AgAl3 (P21/m, no. 11) by r2SCAN+SOC => V/N 16.2 A^3/atom
Cu7Ir (P4/mmm, no. 123) by PBEsol => theoretical band gap Eg 0.00 eV
CsCl-type HfRh by PBEsol+DMFT => maximum PM-phase persistent d-shell moment 0.086 μB, max. instantaneous d moment 1.230 μB, quasi-particle mass in units of the bare band mass 1.067
CdPd3 (R-3m, no. 166) by HSE12 => V/N 16.0 A^3/atom
CdMgS6Zn4 (Pmm2, no. 25) by PET-OMat-S+D3(BJ) (machine-learned potential) => V/N 20.8 A^3/atom
As7P5Ru3 (P1, no. 1), +3% [010] uniaxial strain by r2SCAN => cell parameter a 4.883 angstrom, cell length b 7.712 angstrom, lattice constant c 7.835 angstrom, mass per unit volume 6.083 g/cm³, average nearest-neighbor distance ⟨dNN⟩ 2.319 angstrom, d_min(P–first shell) 2.292 angstrom
KO2Rh (Fd-3m, no. 227) by PBEsol => theoretical band gap Eg 1.38 eV
ZrTiN2 (C2/m) by r2SCAN => mass per unit volume 6.432 g/cm³, average nearest-neighbor distance ⟨dNN⟩ 2.186 angstrom, mean Zr–neighbor distance (6 nearest neighbors) 2.259 angstrom
PtTa5 (Cmmm, no. 65) by PBEsol => lowest ω_opt(Γ) (< 0 if imaginary) 84.22 cm⁻¹
6H-silicon carbide by PBEsol => static dielectric constant κ 10.6; vs measured: static permittivity = 9.66 (6H, 300 K)
AgAs3O6 (P2/m, no. 10) by PBEsol => average first-shell bond length around the As site 2.272 angstrom
MoNNb (P4/nmm, no. 129), biaxially strained by -2% in the (001) plane by HSE06 (remark: without LO-TO splitting) => top zone-centre optical mode 591 cm⁻¹
CdO2Sr (P3121, no. 152) by MACE-MPA-0 (machine-learned potential) => bulk modulus B0 74 GPa
RuTaW2 (F-43m, no. 216) by PBEsol => electron-phonon resistivity at 300 K 29.0 μΩ·cm
CSi3 (P3m1) by HISS+SOC => density of states N(E) averaged over approximately EF ± 0.4 eV 0.082 states/eV per atom
MgHfSe3 (R-3) by PET-OMat-S (machine-learned potential) => Hill shear modulus 25.21 GPa, Young's modulus (Voigt–Reuss–Hill average) 66.30 GPa, elastic constant C11 96.14 GPa, elastic constant C12 45.82 GPa, elastic constant C13 40.00 GPa, elastic constant C33 94.14 GPa